Simulation summary

[DFT-r2SCAN] iridium oxide (P4_2/mnm), +1% uniaxial strain along [100]: lattice constant c = 3.160 Å, density = 11.68 g/cm³, mean distance to the nearest neighbour = 1.960 Å, shortest distance from O to its first shell of neighbours = 1.960 Å, longest distance from O to its first shell of neighbours = 1.994 Å, mean transverse strain = -0.429 % [experimental value: unstrained IrO2 (rutile, P42/mnm): a = 4.499, c = 3.146 Å; unstrained IrO2 (tetragonal, P42/mnm): density = 11.66 g/cm³]
[PBEsol0] SnGeSe4 (P-42c): calculated smallest direct gap = 1.765 eV